Calculated properties

antipolar Pbca-ZrO2 with 3.12% of the host cations replaced by beryllium and 1.56% of the oxygen sites left vacant to compensate, stress-free, Zr31BeO63 SQS supercell, one configuration | r2SCAN+rVV10 | ECN of Be: 3.0 | average bond length of Be: 1.569 Å | ECN of Zr: 6.7 | average bond length of Zr: 2.145 Å | ECN of O: 3.3 | average bond length of O: 2.115 Å
tetragonal (P42/nmc) ZrO2 with Be on 6.25% of the cation sites and compensating vacancies on 3.12% of the O sites, stress-free, one quasi-random Zr30Be2O62 cell | r2SCAN+rVV10 | ECN of Be: 3.9 | average bond length of Be: 1.680 Å | ECN of Zr: 6.6 | average bond length of Zr: 2.144 Å | ECN of O: 3.1 | average bond length of O: 2.093 Å